Calculated properties

- LaMnGe in P4/nmm, neutral Mn-on-La antisite, 24-atom cell: BEEF-vdW density of electronic states g(E) within roughly 0.4 eV on either side of the Fermi level 0.929 states/eV per atom, spin polarization near EF -36.01 %, total spin magnetic moment of the cell 18.25 μ_B, largest atomic spin magnetic moment 3.411 μ_B